First-principles data

(011) PbCu4Au3O12 surface (No. 65) / r2SCAN meta-GGA / ΔE_H2O* (r2SCAN) -0.54 eV / ΔE_NH3* (r2SCAN) -1.46 eV / E_ads(H2O) − E_ads(NH3) (r2SCAN) 0.92 eV
(10-10) NiAs-type IrSb surface / r2SCAN meta-GGA / ΔE_H2O* (r2SCAN) -0.18 eV / ΔE_NH3* (r2SCAN) -0.47 eV / E_ads(H2O) − E_ads(NH3) (r2SCAN) 0.28 eV